Calculated properties

crystal & symmetry & case & theory & electron effective mass [m0] \\
\hline
Zn$_{2}$Cd$_{5}$Se$_{7}$ & R3m, no. 160 & +1.5% equibiaxial strain in (0001), other strain components zero & GGA-PBEsol & 0.05 \\
Na3CrH6 & C2/m & -1.5% biaxial strain in the (001) plane, other dimensions held & GGA-PBEsol & 0.86 \\
Mg$_{8}$SSe$_{7}$ & P3m1, no. 156 & - & r²SCAN & 0.23 \\
C$_{6}$H$_{2}$Br$_{2}$N$_{2}$O & P2$_{1}$2$_{1}$2$_{1}$, no. 19 & - & r2SCAN+D3(BJ)-ATM & 4.25 \\
NbBiBa$_{2}$O$_{6}$ & R3, no. 146 & - & rev-vdW-DF2 & 2.02 \\
rhombohedral FeBiO$_{3}$ & - & - & r2SCAN+rVV10 & 4.06 \\
C$_{6}$H$_{18}$N$_{8}$O$_{6}$Te$_{2}$ & P-1, no. 2 & - & rVV10 & 2.46 \\
Sr2ZnO2I2 & C2/m & - & r2SCAN-L & 0.37 \\
In$_{2}$BaO$_{4}$ & R-3m, no. 166 & +3.6% shear, axes [1-100] and [11-20] & rev-vdW-DF2 & 0.37 \\
Y$_{2}$Si$_{2}$O$_{7}$ & P2$_{1}$/m, no. 11 & (010)-plane biaxial strain: -1% & r²SCAN & 0.49 \\
KScC2O6 & R-3 & - & GGA-PBEsol & 1.18 \\
Zn$_{2}$Cd$_{3}$MgS$_{6}$ & Cm, no. 8 & - & GGA-PBEsol & 0.16 \\